First-principles data

Compound & Space group & Functional & Result \\
\hline
orthorhombic titanium copper oxide (Ti3CuO) & Cmcm, No. 63 & r2SCAN & maximum ρλ over the transport axes 36.5 ×10⁻¹⁶ Ω m² \\
tetragonal SrAu3Al4 intermetallic & P4/mmm, No. 123 & r2SCAN & free-carrier plasma frequency 6.07 eV; rms electron group velocity at E_F 8.71 ×10⁵ m/s; resistivity–mean free path product (ρλ) 12.2 ×10⁻¹⁶ Ω m²; minimum plasma energy ħω_p 4.57 eV; Drude plasma energy (maximum over directions) 6.70 eV; best-axis ρλ 9.94 ×10⁻¹⁶ Ω m² \\
Ba2In2Sn2As & C2/m & r2SCAN & B_0 29 GPa \\
C4H7CdIN2OS2 & P21/c & r2SCAN+rVV10 & iodine electric field gradient (V_zz) -22.0 ×10²¹ V/m²; EFG asymmetry parameter η at the I site 0.35; magnitude of the I quadrupole coupling constant 365 MHz; highest nuclear quadrupole resonance frequency of iodine 107 MHz \\
monoclinic lanthanum copper telluride (LaCuTe2) & P2_1/c, No. 14 & r2SCAN+rVV10 & magnitude of the Cu quadrupole coupling constant 3.65 MHz; highest nuclear quadrupole resonance frequency of copper 2.08 MHz \\
LaTaB4 & P6/mmm & r2SCAN & L* 78; a* 2; color parameter b* -2; C* 3 \\
monoclinic potassium plutonium hafnium selenide (K3Pu2HfSe6) & C2/m, No. 12 & r2SCAN+rVV10 & cell volume per atom 28.5 Å3/atom \\
orthorhombic Hf2TaCo2 intermetallic & Immm, No. 71 & r2SCAN & ε″ (interband, 0.5 eV) 69; ε″ (interband, 0.75 eV) 48; ε″ (interband, 1 eV) 45; ε″ (interband, 1.25 eV) 42; ε″ (interband, 1.5 eV) 33; ε″ (interband, 2 eV) 26 \\